Computed values

PBE+D2 predicts that Co6GeSi5 (Pmm2) has a density of states within about 0.4 eV of the Fermi energy of 0.673 states/eV per atom, a spin polarisation of the electronic states near the Fermi level of -6.56 % and a largest local spin magnetic moment μ_spin of 0.454 Bohr magnetons.
PET-OMAD-S (machine-learned potential) gives Ca1 Ga1 Pt1 Zn1 (R3m) an E_form of -0.62 eV per atom.
GFN1-xTB (tight binding) predicts that willemite-II Si3N4 (uniaxial strain ∥ [001]: +1.5%) has a computed lowest direct band-gap energy E_dir of 4.801 eV. Measurements on unstrained Si3N4 (c (cubic), Fd-3m) find a band gap of 4.8 eV.
r2SCAN predicts that Nb1 O5 Ta1 (P2_1/m) has an E_form of -3.02 eV per atom.
PET-OMat-S (machine-learned potential) predicts that Al4 Au1 Pd1 (Cccm) has a modulus of rigidity (Hill average) of 26.61 GPa and a Hill Young's modulus EH of 73.81 GPa.
EAM (force field) predicts that L10 PtPd (-0.5% (001) biaxial strain) (remark: without LO-TO splitting) has a highest-frequency Γ mode without LO–TO splitting of 195 cm⁻¹.
PBEsol gives Cl1 Cu4 I3 (Cm) (external pressure of 2 GPa) a length of lattice vector a of 14.96 angstrom, a b of 4.061 angstrom, a lattice parameter c of 6.938 angstrom, a crystallographic density Dx of 5.939 g/cm^3, a nearest-neighbor distance averaged over all atoms of 2.413 angstrom and a minimum first-shell coordination distance d_min of Cl of 2.295 angstrom.
PBE predicts that Co2 Hf1 Nb1 Si2 (Pmc2_1) has an E_form of -0.80 eV per atom.